- Ni9HfGe2 (P4/mmm): DFT (r2SCAN) resistivity times mean free path along worst axis 27.9 ×10⁻¹⁶ Ω m²
- Mn3Cu3S8 (R-3m): DFT (r2SCAN) resistivity times mean free path along worst axis 40.0 ×10⁻¹⁶ Ω m², spin polarisation of current 72 %
- In3Zn2Ti7 (Fmmm): DFT (r2SCAN) resistivity times mean free path along worst axis 41.4 ×10⁻¹⁶ Ω m²
- Eu2In (Pnma): DFT (r2SCAN) resistivity times mean free path along worst axis 52.2 ×10⁻¹⁶ Ω m²
- MoCrAs2 (Imm2): DFT (r2SCAN) resistivity times mean free path along worst axis 375 ×10⁻¹⁶ Ω m²
- Cr6CN3 (R3): DFT (r2SCAN) resistivity times mean free path along worst axis 32.3 ×10⁻¹⁶ Ω m²
- ZnCu4Mn (P4/mmm): DFT (r2SCAN) resistivity times mean free path along worst axis 37.5 ×10⁻¹⁶ Ω m²
- Ce3RhPt2InPb2 (Amm2): DFT (r2SCAN) resistivity times mean free path along worst axis 58.1 ×10⁻¹⁶ Ω m², spin polarisation of current -7 %